DFT results

According to DFT (r2SCAN), tetragonal CsKTl2Se4 (cesium potassium thallium selenide) (I422) has a bulk modulus of 20 GPa.
According to DFT (PBEsol), a neutral vacant molybdenum site (next to 6 Mo and 2 W) in orthorhombic intermetallic W5Mo3 (Pmm2) (32-atom cell) has a density of states within about 0.4 eV of the Fermi level of 0.557 states/eV per atom.
At the DFT (PBEsol) level, a film with its surfaces parallel to the (010) planes of intermetallic YPtAg (about 14 Å thick (on the ordered crystal's own axes), with Nd for the outermost Y) shows a largest spin moment on one atom of 3.221 μB.
According to optB88-vdW, a neutral native selenium interstitial in orthorhombic Pb4SSe3 (Pmm2) (32-atom cell, from the pure elements) (remark: doubtful: it includes the strain energy of another functional's geometry) has a formation energy of 2.51 eV.
According to hybrid DFT (HSE06), a sheet of CrSeBr (P3m1) (1 layer) (remark: doubtful) has an ionization potential of 6.43 eV.
At the DFT (PBEsol) level, a neutral Cu-on-In antisite in La3Pd2CuIn3 (P31m) (27-atom cell, from the pure elements) shows a formation energy of 1.24 eV.
According to DFT (r2SCAN), the (010) surface of Cd2SeTe (Cm) (11.1 Å film) has a theoretical smallest direct gap of 1.715 eV.
At the rev-vdW-DF2 level, a neutral vacant tellurium site in trigonal SnPtS3Te (P3m1) (24-atom cell) shows a density of states within about 0.4 eV of the Fermi level of 0.325 states/eV per atom.